Calculated properties

We ran MACE-MPA-0 (machine-learned potential) on tetragonal TaWN (P4/nmm) and found that its bulk modulus B is 317 GPa.